LaNiBN(001) (space group No. 129), film 22.4 angstroms in thickness / GGA-PBE / density of states N(E) averaged over approximately E_F ± 0.2 eV 0.517 states/eV per atom
B1 HfN(110), film 9.6 angstroms in thickness / GGA-PBE / density of states N(E) averaged over approximately E_F ± 0.2 eV 0.437 states/eV per atom
RuCoGeSi(100) (space group No. 4), film 13.9 angstroms in thickness / GGA-PBE / density of states N(E) averaged over approximately E_F ± 0.2 eV 0.580 states/eV per atom / spin polarisation near the Fermi level -4.45 % / largest local magnetic moment (spin contribution) 0.637 μB
TiNbGe2Si2 (space group C2), (100) surface, 4.3 Å film / GGA-PBE / density of states N(E) averaged over approximately E_F ± 0.2 eV 0.475 states/eV per atom
Heusler MnAu2Al(110), film 4.5 angstroms in thickness / PW91 / density of states N(E) averaged over approximately E_F ± 0.2 eV 0.468 states/eV per atom / spin polarisation near the Fermi level -9.88 % / largest local magnetic moment (spin contribution) 4.464 μB
AuGa2 (space group No. 225) / PBEsol+D3 / density of states N(E) averaged over approximately E_F ± 0.2 eV 0.304 states/eV per atom / average v_F 11.26 10⁵ m/s
Al2NP(11-20) (space group No. 166), film 7.8 angstroms in thickness / GGA-PBEsol / density of states N(E) averaged over approximately E_F ± 0.2 eV 0.268 states/eV per atom
ZrSnSe4 (space group P2/m), sheet, 1 layer / LDA (VWN) / density of states N(E) averaged over approximately E_F ± 0.2 eV 0.218 states/eV per atom
AuGe2(311) (space group No. 225), film 5.6 angstroms in thickness / GGA-PBEsol / density of states N(E) averaged over approximately E_F ± 0.2 eV 0.389 states/eV per atom
Zr2CN(110) (space group No. 123), film 7.0 angstroms in thickness / GGA-PBE / density of states N(E) averaged over approximately E_F ± 0.2 eV 0.289 states/eV per atom
YPtZn (space group No. 107) / GGA-PBEsol / density of states N(E) averaged over approximately E_F ± 0.2 eV 0.446 states/eV per atom / average v_F 5.252 10⁵ m/s / polycrystalline shear modulus in the Voigt-Reuss-Hill approximation 29.59 GPa / Hill-averaged Young's modulus 81.64 GPa / elastic stiffness constant C11 135.4 GPa / elastic stiffness constant C12 94.42 GPa
AgCu2Sn2 (space group C2/m), (100) surface, 11.6 Å film / GGA-PBE (remark: doubtful) / density of states N(E) averaged over approximately E_F ± 0.2 eV 0.359 states/eV per atom
hcp Tb(0001), film 5.6 angstroms in thickness / DFT-LDA / density of states N(E) averaged over approximately E_F ± 0.2 eV 9.776 states/eV per atom / spin polarisation near the Fermi level -79.16 % / largest local magnetic moment (spin contribution) 5.919 μB
Pt2GeSi, (100) film, about 8 Å thick ({110} on the underlying tetragonal axes), with Ta for the outermost Ge / RPBE / density of states N(E) averaged over approximately E_F ± 0.2 eV 0.425 states/eV per atom
RuNiGe2(001) (space group No. 4), film 14.2 angstroms in thickness / revPBE / density of states N(E) averaged over approximately E_F ± 0.2 eV 0.526 states/eV per atom
TaCu(11-20) (space group No. 166), film 9.7 angstroms in thickness / GGA-PBE (remark: doubtful) / density of states N(E) averaged over approximately E_F ± 0.2 eV 0.753 states/eV per atom